Computed values

compound	space group	method	result
cubic Cr<sub>3</sub>Zn<sub>2</sub>C	P4<sub>1</sub>32	r²SCAN	charge-current spin polarization P<sub>j</sub> (majority spin positive) -4 %; minimum plasma energy ħω_p over all directions 1.74 eV; ω<sub>p</sub> (maximum over directions) 1.74 eV; product of bulk resistivity and electron mean free path 32.5 10⁻¹⁶ Ω m²; minimum ρλ over the transport axes 32.5 10⁻¹⁶ Ω m²; (ρλ)_max (worst axis) 32.5 10⁻¹⁶ Ω m²
trigonal CaCuI	P-3m1	r²SCAN	charge-current spin polarization P<sub>j</sub> (majority spin positive) 0.0 %; minimum plasma energy ħω_p over all directions 1.05 eV; ω<sub>p</sub> (maximum over directions) 3.53 eV; product of bulk resistivity and electron mean free path 36.8 10⁻¹⁶ Ω m²; minimum ρλ over the transport axes 26.4 10⁻¹⁶ Ω m²; (ρλ)_max (worst axis) 174.9 10⁻¹⁶ Ω m²
Pt6HgIn5	P-62m	r²SCAN+rVV10	charge-current spin polarization P<sub>j</sub> (majority spin positive) 0.0 %; rms group velocity of electrons at the Fermi energy 10.17 10⁵ m/s; minimum plasma energy ħω_p over all directions 5.71 eV; product of bulk resistivity and electron mean free path 13.3 10⁻¹⁶ Ω m²; minimum ρλ over the transport axes 12.7 10⁻¹⁶ Ω m²; (ρλ)_max (worst axis) 14.8 10⁻¹⁶ Ω m²
YZrCo2Ge4	Immm	r²SCAN	charge-current spin polarization P<sub>j</sub> (majority spin positive) 0.0 %; minimum plasma energy ħω_p over all directions 2.29 eV; ω<sub>p</sub> (maximum over directions) 3.93 eV; product of bulk resistivity and electron mean free path 22.7 10⁻¹⁶ Ω m²; minimum ρλ over the transport axes 13.8 10⁻¹⁶ Ω m²; (ρλ)_max (worst axis) 35.9 10⁻¹⁶ Ω m²
tetragonal Fe<sub>2</sub>PtCu	P4/mmm	r²SCAN	charge-current spin polarization P<sub>j</sub> (majority spin positive) 47 %; minimum plasma energy ħω_p over all directions 6.35 eV; ω<sub>p</sub> (maximum over directions) 6.79 eV; product of bulk resistivity and electron mean free path 8.3 10⁻¹⁶ Ω m²; minimum ρλ over the transport axes 7.5 10⁻¹⁶ Ω m²; (ρλ)_max (worst axis) 10.5 10⁻¹⁶ Ω m²
Re2C	P63/mmc	r²SCAN	charge-current spin polarization P<sub>j</sub> (majority spin positive) 0.0 %; minimum plasma energy ħω_p over all directions 5.10 eV; ω<sub>p</sub> (maximum over directions) 8.07 eV; product of bulk resistivity and electron mean free path 11.0 10⁻¹⁶ Ω m²; minimum ρλ over the transport axes 6.7 10⁻¹⁶ Ω m²; (ρλ)_max (worst axis) 16.1 10⁻¹⁶ Ω m²
tetragonal LiCu<sub>2</sub>P<sub>2</sub>	I4/mmm	r²SCAN+rVV10	charge-current spin polarization P<sub>j</sub> (majority spin positive) 0.0 %
Nb<sub>2</sub>CS MAX phase	-	r²SCAN	charge-current spin polarization P<sub>j</sub> (majority spin positive) 0.0 %; minimum plasma energy ħω_p over all directions 2.95 eV; ω<sub>p</sub> (maximum over directions) 5.74 eV; product of bulk resistivity and electron mean free path 11.7 10⁻¹⁶ Ω m²; minimum ρλ over the transport axes 9.1 10⁻¹⁶ Ω m²; (ρλ)_max (worst axis) 27.9 10⁻¹⁶ Ω m²
ZrIr3B	Pm-3m	r²SCAN	charge-current spin polarization P<sub>j</sub> (majority spin positive) 0.0 %; minimum plasma energy ħω_p over all directions 0.91 eV; ω<sub>p</sub> (maximum over directions) 0.91 eV; product of bulk resistivity and electron mean free path 212.9 10⁻¹⁶ Ω m²; minimum ρλ over the transport axes 212.9 10⁻¹⁶ Ω m²; (ρλ)_max (worst axis) 212.9 10⁻¹⁶ Ω m²
rhombohedral ScB	R-3m	r²SCAN	charge-current spin polarization P<sub>j</sub> (majority spin positive) 0.0 %
Ni3GaTe2	P63/mmc	r²SCAN+rVV10	charge-current spin polarization P<sub>j</sub> (majority spin positive) 0.0 %; rms group velocity of electrons at the Fermi energy 4.29 10⁵ m/s; minimum plasma energy ħω_p over all directions 1.62 eV; product of bulk resistivity and electron mean free path 14.4 10⁻¹⁶ Ω m²; minimum ρλ over the transport axes 10.2 10⁻¹⁶ Ω m²; (ρλ)_max (worst axis) 77.1 10⁻¹⁶ Ω m²